crystal	system	functional	remark	result
monoclinic hafnium oxide	N$_{\mathrm{O}}$–Nb$_{\mathrm{Hf}}$ complex, charge -1, spin 1/2, on the O site with 4 Hf at a mean 2.20 Å, about C1 symmetry, nucleus: O with 3 Hf at 2.13 to 2.25 Å and 1 Nb at 2.17 Å, 2.17 Å from the atom with the most spin	DD-PBE0 on HSE06 geometries	-	¹⁷O A$_{iso}$ 0.19 MHz; ¹⁷O dipolar hyperfine coupling T (A∥ = a$_{iso}$ + 2T) -2.71 MHz; ∫(ρ↑ − ρ↓) dV over the atom's Voronoi cell 0.022 electrons
dissociation of adsorbed CH$_3$CH(CH$_3$)O into adsorbed CH$_3$CHCH$_3$ and O on Si/Ti-terminated C54 TiSi$_2$(131) (a < b < c setting)	-	RPBE//rev-vdW-DF2	-	forward barrier E$_a$,fwd, referenced to the adsorbed reactant 1.34 eV
gallium arsenide	Si$_{\mathrm{As}}$–V$_{\mathrm{As}}$ complex, overall spin moment 0 μB when the defect charge is 0, 1 μB when it is -1	HISS	one charge is never the lowest (negative U); this method missed its lab check	ε(-/0) − E$_v$ 1.35 eV; E$_c$ − ε(-/0) 0.36 eV
pristine W(100)	one impact of a neutral 25 eV He atom, target at 0 K, bombarded at normal incidence, line of incidence 0.55 Å from W in the surface plane and 1.49 Å from W 1.5 Å beneath it, depth zero at the highest host atom, negative on the vacuum side	r²SCAN molecular dynamics	one trajectory, not a mean	projectile kinetic energy at 0.4 fs 24.97 eV; projectile kinetic energy at 2.2 fs 24.90 eV; projectile kinetic energy at 4.1 fs 24.74 eV; projectile kinetic energy at 6 fs 23.71 eV; projectile kinetic energy at 8.5 fs 6.49 eV; projectile kinetic energy at 11.1 fs 20.68 eV